Task: estimate the transition-state theory on rev-vdW-DF2//r2SCAN+rVV10 result for the reaction C6H18NSi2* → CH3* + C5H15NSi2* at a full inhibitor layer of hexamethyldisilazane (bound by SiMe3(NHSiMe3) → Si2C6H18N* + ½ H2; 1.7 per nm²) on clean TiN (100) facet (slab cell with a surface area of 1.78 nm²) (remark: r2SCAN+rVV10 missed its lab check on layers' densities and losses; an unconfirmed saddle; faster ways of decomposing weren't searched; the product can fall back, so it assumes a further step that takes 1 s; the products may lie far above their lowest places; the saddle may be that of another motion; with estimated vibrations).
Answer: log10(r_net / s⁻¹) per site at 150 °C, competing reactions neglected -10.7, log10(r_net / s⁻¹) per site at 250 °C, competing reactions neglected -8.7, log10(r_net / s⁻¹) per site at 350 °C, competing reactions neglected -7.3 and log10(r_net / s⁻¹) per site at 450 °C, competing reactions neglected -6.3

Task: estimate the transition-state theory on optB88-vdW//r2SCAN+rVV10 result for the reaction O-H* + HfCp(NMe2)3 → O-Hf(C5H5)(NMe2)2* + HNMe2 (HfCp(NMe2)3 = (cyclopentadienyl)tris(dimethylamido)hafnium) at a full inhibitor layer of (dimethylamino)dimethyl(octyl)silane (bound by SiMe2(nOct)(NMe2) + H* → SiC10H23* + C2H7N; 2.8 per nm²), less one molecule per cell, on amorphous SiO2 surface with an OH density of 4.1 nm⁻² (1.45 nm² slab cell, gas phase at 10 Pa) (remark: not checked against measurements; an unconfirmed saddle; one patch of a glass that a learned potential made; the reference layer relaxed to a lower form; the separated products may be too high; the slab has a lower form; with estimated vibrations).
Answer: log10(r_net / s⁻¹) per site at 150 °C, competing reactions neglected -5.8, log10(r_net / s⁻¹) per site at 250 °C, competing reactions neglected -5.8 and log10(r_net / s⁻¹) per site at 350 °C, competing reactions neglected -5.8

Q: What does r2SCAN+rVV10 give for the reaction OH* + Hhfac → hfac* + H2O (Hhfac = hexafluoroacetylacetone (enol)) on amorphous HfO2 surface with an OH density of 6.7 nm⁻² (slab cell with a surface area of 1.19 nm²) (remark: one patch of a glass that a learned potential made)?
A: The zero-point energy difference between the transition state and the separated reactants is 0.01 eV.

Task: estimate the r2SCAN+rVV10 result for tricarbonyl(trimethylenemethane)ruthenium adsorbed on a full inhibitor layer of (dimethylamino)trimethylsilane (bound by SiMe3(NMe2) → SiC3H9* + C2H6N*; 1.2 per nm²), less one molecule per cell, on tungsten (110) surface with an ordered (2×1) oxygen adlayer in three-fold hollows at half-monolayer coverage (slab cell with a surface area of 1.70 nm²) (remark: not checked against measurements).
Answer: energy change on adsorption of the intact molecule (negative if bound) -0.79 eV

Task: estimate the rev-vdW-DF2//r2SCAN+rVV10 result for the reaction Ru(tmm)(CO)3 → Ru(tmm)(CO)2* + CO* (Ru(tmm)(CO)3 = tricarbonyl(trimethylenemethane)ruthenium) at a full inhibitor layer of (dimethylamino)trimethylsilane (bound by SiMe3(NMe2) → SiC3H9* + C2H6N*; 1.1 per nm²) on (2×2)-O/Ru(0001) with 1/4 ML of O at hcp sites (slab cell with a surface area of 1.76 nm²) (remark: not checked against measurements; a higher saddle may lie on the way; from a constrained structure, not a true saddle; the inhibitors move aside, over an unknown barrier).
Answer: ETS relative to the separated reactants -1.07 eV, activation energy from the adsorbed state 0.46 eV and inhibitor-induced shift in transition-state energy (inhibited minus uninhibited surface, each at its best site) 1.30 eV